Q: What does GGA-PBEsol give for Zn substituting for Ni in Ni2B (I4/mcm) (1 in 16)?
A: The lattice constant a is 4.948 Å, the lattice constant c is 4.217 Å, the mean distance from the doped site to its 15 nearest neighbours is 2.478 Å and the change in volume per atom is 1.341 %.

Q: What does r²SCAN give for HgZnSeTe (P3m1, no. 156) (remark: doubtful: the gap is so narrow that the bands may be inverted)?
A: The mean electron effective mass is 0.03 m_e.

Q: What does HSE06@PBE give for a nanosheet of Ge2Sb4Se3Te5 (Cm, no. 8) (1 ML) (remark: doubtful)?
A: The ionization energy is 5.59 eV.

Task: estimate the GGA-PBE result for YSc2Al2N5 (Immm, no. 71) (remark: doubtful: it includes the strain energy of another functional's geometry).
Answer: energy of mixing from YSc4N5 and YAl4N5 in the Immm structure 101.0 meV/atom

Task: estimate the r²SCAN result for SnSi2Ge3 (I-4m2, no. 119).
Answer: lattice constant a 4.048 Å, lattice constant c 17.25 Å, density 4.614 g/cm³, mean distance to the nearest neighbour 2.454 Å and shortest distance between two atoms other than H 2.424 Å

Task: estimate the r2SCAN+D3(BJ) result for CrB-type CaSi.
Answer: density of states within about 0.2 eV of the Fermi level 0.381 states/eV per atom

Q: What does GGA-PBE give for Al5Cu4Ni (C2/m, no. 12)?
A: The density is 5.369 g/cm³, the mean distance to the nearest neighbour is 2.454 Å, the lattice constant a is 12.01 Å, the lattice constant b is 4.053 Å, the lattice constant c is 6.841 Å and the β of the conventional cell is 123.7 °.

Q: What does r²SCAN give for the point defect Cd_Al (site 3 of 3) in ZrAl3 (C2/m, no. 12) (substitution level 1/24) (remark: doubtful: it includes the strain energy of another functional's geometry)?
A: The substitution energy is 0.86 eV.

Task: estimate the PET-OMat-S (machine-learned potential) result for the point defect V_P^{0} (next to 3 Al and 1 In) in InAl2P2As (P3m1, no. 156) (24-atom cell, chemical potentials of the pure elements).
Answer: formation energy 3.14 eV

Q: What does optB88-vdW give for Cu2Cd Laves phase (P6_3/mmc, no. 194)?
A: The density of states within about 0.4 eV of the Fermi level is 0.338 states/eV per atom.

Q: What does r²SCAN give for ZrTiN2 (P4/mmm, no. 123) (remark: doubtful: it includes the strain energy of another functional's geometry)?
A: The formation energy is -1.90 eV/atom.

Q: What does GFN1-xTB (tight binding) give for ZrMoS4 (P-6m2, no. 187) (remark: doubtful: it relaxed to a cell whose proportions differ from the given one's by over 8%)?
A: The bulk modulus is 53 GPa.

Task: estimate the GGA-PBEsol result for LiAg2Cu2Cl5 (Cm) (remark: doubtful: the cell and its end members may not have kept one structure).
Answer: energy of mixing from Ag3Cu2Cl5 and Li3Cu2Cl5 in the C2/m structure 0.922 meV/atom

Task: estimate the MACE-MPA-0 (machine-learned potential) result for the (111) surface of Ta (Im-3m) (12.5 Å film).
Answer: surface energy 2.66 J/m2
Experimentally, Ta (bcc, Im-3m) has a mean surface energy of 2.8 J/m².

Task: estimate the SevenNet-0 (machine-learned potential) result for MgSiO3 (C2/m, no. 12).
Answer: bulk modulus 107 GPa
Measurements on MgSiO3 (perovskite, Pnma) find a bulk modulus of 258 GPa (K' assumed 4, DAC powder XRD).

Q: What does HSE06@PBE give for the (001) surface of GeSiO4 (P21) (14.1 Å film)?
A: The ionization energy is 9.47 eV.

Q: What does WC give for the (11-20) surface of ZrWC2 (P-6m2) (7.6 Å film)?
A: The work function is 3.07 eV.

Task: estimate the GGA-PBE result for the point defect V_Pb^{0} in Au2PbP2 (Cmcm, no. 63) (30-atom cell, chemical potentials of the pure elements).
Answer: formation energy 0.51 eV

Q: What does r²SCAN give for Ba2SeSO6 (Pm, no. 6) (remark: doubtful: it includes the strain energy of another functional's geometry)?
A: The energy of mixing from BaSO3 and BaSeO3 in the P21/m structure is 0.577 meV/atom.

Task: estimate the RPBE result for Ru(0001) surface (8.6 Å slab).
Answer: work function 4.80 eV
Experimentally, it has a work function of 5.52 eV (single crystal, (0001) face, photoemission).

Task: estimate the PET-OMat-S (machine-learned potential) result for Si4GeC3 (P-43m).
Answer: shear modulus (Hill average) 113.6 GPa, Young's modulus (Hill average) 273.9 GPa, energy of mixing from SiGe and SiC in the F-43m structure 379.3 meV/atom, Poisson's ratio (Hill average) 0.206, Vickers hardness (empirical estimate) 17.15 GPa and longitudinal speed of sound in a polycrystal 9.272 km/s

Task: estimate the SevenNet-0 (machine-learned potential) result for YScAlN3 (P3m1).
Answer: bulk modulus 207 GPa

Q: What does r²SCAN give for a film, in (100) orientation, of Cs2NF (roughly 7 angstroms thick, using the ordered phase's crystallographic axes, outermost cesium atoms replaced by potassium)?
A: The density of states within about 0.2 eV of the Fermi level is 0.808 states/eV per atom.

Q: What does GGA-PBE give for AuCuSn2(010) surface (Imm2, no. 44) (10.5 Å slab)?
A: The density of states within about 0.2 eV of the Fermi level is 0.558 states/eV per atom.

Task: estimate the PET-OMat-S (machine-learned potential) result for Ga3Al2PSb2As2 (Cm, no. 8).
Answer: bulk modulus 57 GPa

Task: estimate the PET-OMAD-S (machine-learned potential) result for ZrTaN2(11-20) surface (P-6m2, no. 187) (9.2 Å slab).
Answer: surface energy 2.58 J/m2

Task: estimate the GGA-PBE result for HfNiSi2(100) surface (Pmn2_1, no. 31) (5.8 Å slab).
Answer: density of states within about 0.2 eV of the Fermi level 0.607 states/eV per atom

Task: estimate the r2SCAN+rVV10 result for a nanosheet of MoPI (P6_3mc, no. 186) (2-layer slab) (remark: doubtful).
Answer: work function 3.38 eV

Task: estimate the PBEsol+D3 result for a sheet of SnSSe (C2/m) (2 layers) (remark: doubtful).
Answer: mean electron effective mass 0.32 m_e

Q: What does optB88-vdW give for In2GaAlN4(11-20) surface (P3m1, no. 156) (8.4 Å slab) (remark: doubtful: it includes the strain energy of another functional's geometry)?
A: The surface energy is 1.48 J/m2.

Q: What does PET-OMat-S (machine-learned potential) give for In3Ga3PAs5 (P3m1, no. 156)?
A: The formation energy is -0.26 eV/atom.

Task: estimate the GGA-PBE result for Mg4SeTe3 (Cm, no. 8).
Answer: lattice constant a 16.63 Å, lattice constant b 4.521 Å and lattice constant c 7.819 Å